compound; symmetry; functional; ΔE (lowest other structure found in a search minus this crystal, both relaxed by MLIP only) [meV per atom]
Be₂TaB₂; I4/mmm; a learned potential; 48